Computed values

crystal; symmetry; system; method; average volume per atom [Å^3/atom]
FeTaAs; Pnma, no. 62; -; r2SCAN; 14
Sn32LiTe32; P-43m, no. 215; no spin; r²SCAN+rVV10; 32
Fe10OF19; Amm2; -; r²SCAN+U; 12
Cd3Hf3O; Fd-3m, no. 227; -; r²SCAN+rVV10; 18
KGe2VO6; C2/c; -; r²SCAN+U; 13
Mo2Nb2Ta; I4/mmm, no. 139; -; r2SCAN; 17
Nb4ScCu8Y3Sr8O32; P1, no. 1; -; r²SCAN+U; 12
AsTe3; R-3m, no. 166; -; r2SCAN; 29